- Zr2NbSe2Te4 (P3m1): M11-L density of states within about 0.2 eV of the Fermi level 0.428 states/eV per atom
- C34H44 (P-1): evGW0@r²SCAN computed band gap 3.51 eV